Q: What does LDA give for the (110) surface of AgZn2InS4 (I-42m)?
A: The surface energy is 0.58 J/m2.

Q: What does r2SCAN give for rhombohedral Sr2IrSi (0001) (No. 160)?
A: The surface energy is 0.34 J/m2.

Task: estimate the r2SCAN+rVV10 result for the (0001) surface of HfZr3O (R3).
Answer: surface energy 2.05 J/m2

Task: estimate the r2SCAN+rVV10 result for tetragonal Ti3Ge (310) (No. 82).
Answer: surface energy 2.14 J/m2

Task: estimate the r2SCAN result for tetragonal Fe4Ni3 (107) (No. 139).
Answer: surface energy 2.34 J/m2

Q: What does r2SCAN give for the (100) surface of Zr4CuSi (P4/mcc)?
A: The surface energy is 1.84 J/m2.

Q: What does r2SCAN give for orthorhombic Co2NiGe2 (101) (No. 51)?
A: The surface energy is 1.83 J/m2.

Task: estimate the r2SCAN+rVV10 result for the (30-31) surface of EuZn5 (P6/mmm).
Answer: surface energy 1.30 J/m2

Q: What does r2SCAN give for the (102) surface of Ni2Be (I4/mmm)?
A: The surface energy is 2.55 J/m2.

Q: What does r2SCAN give for cubic Ga4As3N (110) (No. 215)?
A: The surface energy is 0.53 J/m2.

Q: What does PBEsol give for ε-Ti2N (210) (No. 136)?
A: The surface energy is 2.55 J/m2.

Task: estimate the r2SCAN result for triclinic Zr15ReO32 (012) (No. 1) (remark: may be polar).
Answer: surface energy 1.33 J/m2

Q: What does LDA give for rhombohedral Zr8C4O3 (10-17) (No. 166)?
A: The surface energy is 2.66 J/m2.

Task: estimate the r2SCAN result for trigonal Sc2Hf3N4 (10-14) (No. 164).
Answer: surface energy 1.84 J/m2

Q: What does r2SCAN give for rhombohedral Sr7MgAl12O24Se2 (11-23) (No. 160) (remark: perhaps lowered by a distortion)?
A: The surface energy is 1.43 J/m2.

Q: What does r2SCAN give for the (102) surface of Mg3ZnTe4 (I-42m)?
A: The surface energy is 0.36 J/m2.

Task: estimate the r2SCAN+rVV10 result for rhombohedral Hg3In2Se3S3 (02-21) (No. 146).
Answer: surface energy 0.41 J/m2

Task: estimate the r2SCAN result for monoclinic Ca2Sb2O5 (100) (No. 11).
Answer: surface energy 0.14 J/m2

Task: estimate the r2SCAN result for tetragonal TlGaTe2 (110) (No. 140) (remark: may be polar).
Answer: surface energy 0.46 J/m2

Q: What does r2SCAN+rVV10 give for the (312) surface of Cd5OS4 (I-4)?
A: The surface energy is 0.64 J/m2.

Q: What does r2SCAN give for monoclinic Zr4Cu2In5 (10-2) (No. 10)?
A: The surface energy is 1.29 J/m2.

Q: What does r2SCAN give for hexagonal CaPd2In (10-12) (No. 194)?
A: The surface energy is 0.98 J/m2.

Task: estimate the r2SCAN result for orthorhombic Cs12RhIr3F28 (021) (No. 71).
Answer: surface energy 0.23 J/m2

Q: What does r2SCAN+rVV10 give for monoclinic Ag8Cd3Ge4TaTe12Se4 (100) (No. 8)?
A: The surface energy is 0.35 J/m2.